First-principles data

* Ag8Ga6Sn (R-3): DFT-r2SCAN unscreened Drude plasma frequency ħω_p 6.00 eV, smallest principal value of unscreened ħω_p 5.92 eV, ħω of the lowest plasmon 10.36 eV, quasi-static Q_LSPR (−ε_1/ε_2) at 633 nm 1.3, solar energy absorption of an opaque layer 19 %, visible light transmittance of a 10 nm film 19 %